formula; case; method; transition-state Al–N bond length for the bond being broken [angstrom]; magnitude of the TS imaginary frequency with the slab atoms held fixed [cm-1]; q_ads(TS), net Bader charge [e]; zero-point energy correction to the forward activation energy [eV]
reaction Al(iPr-amd)(C2H5)2* → Al(C2H5)2* + iPr-amd* on Al/Cu-terminated θ-CuAl2(101); iPr-amd: N,N'-diisopropylacetamidinate; rev-vdW-DF2; 2.86; 64; -0.51; -0.02
elementary step *Al(N(CH3)2)2F → *Al(N(CH3)2)F + *N(CH3)2 over the Al–Ru-terminated RuAl (110) facet; -; rev-vdW-DF2; 2.43; 67; 0.00; -0.05
reaction Al(N(CH3)2)(dmap)* → Al(dmap)* + N(CH3)2* on Al-terminated Ni2Al3(10-11); dmap: 1-dimethylamino-2-propoxide; rev-vdW-DF2; 3.00; 119; -1.10; -0.06